{"compound": "half-Heusler LiZnAs", "space_group": "No. 216", "system": "under 1.5 GPa pressure", "method": "DFT (PBEsol)", "lowest Γ-point phonon frequency excluding acoustic modes (imaginary reported as negative) [cm-1]": 191.6, "optical birefringence (extraordinary minus ordinary)": 0.000}
{"compound": "Ru3RhSn8", "space_group": "P422", "system": "+2% biaxial strain in the (100) plane", "method": "DFT (PBEsol)", "density of electronic states g(E) within roughly 0.4 eV on either side of the Fermi level [states/eV per atom]": 0.578, "strain energy per atom [meV atom⁻¹]": 11.31, "direction-averaged in-plane stress σ_ip (positive for tension) [GPa]": 4.465}